First-principles data

Crystal, Symmetry, Theory, Remark, Magnetic moment per atom [Bohr magnetons per atom]
KHf3P4, "R-3m, no. 166", r²SCAN, -, 0.00
NaLa2FeO6, "R-3, no. 148", r2SCAN+U, -, 0.00
LuPO4, "I-42m, no. 121", r²SCAN, -, 0.00
YZnAl, "P-3m1, no. 164", LDA, -, 0.00
BeMo2O7, C2, r²SCAN, -, 0.00
CuHgSi3As5, "P1, no. 1", r²SCAN, -, 0.00
Mg5CuHg3, "P-31m, no. 162", r²SCAN, -, 0.00
Ba2ZnTeO6, "Fm-3m, no. 225", r2SCAN+rVV10, -, 0.00
Mg3BeAl3Si2, "P-62m, no. 189", r²SCAN, -, 0.00
KTl, "Cmce, no. 64", r²SCAN, -, 0.00
La2AgSBr5, "Cm, no. 8", r²SCAN, -, 0.00
rock-salt LaN, Fm-3m, r²SCAN, -, 0.00
Ca3Cu2O5, "Immm, no. 71", rev-vdW-DF2, -, 0.00
GeClF, "P2_1/c, no. 14", r2SCAN+D4, -, 0.00
Ba8PbP4, I-4, r²SCAN, -, 0.15
TlBa2PbO6, R-3, PBEsol, -, 0.00
Ba2PoO4, "I4/mmm, no. 139", HSE06, -, 0.00
CsGeF3, "P2_1/m, no. 11", r²SCAN, -, 0.00
Li3SbS3, "R3m, no. 160", r²SCAN, -, 0.00
Li6AlCrO4F4, "R3m, no. 160", r2SCAN+U, the magnetic order is undecided, 0.00
RbNaO, "P-62m, no. 189", r2SCAN+rVV10, -, 0.00
ZrBe2, P63/mmc, PBEsol, -, 0.00
KHgBi, F-43m, r²SCAN, -, 0.00
RbBa3S4, Pm-3m, r²SCAN, -, 0.12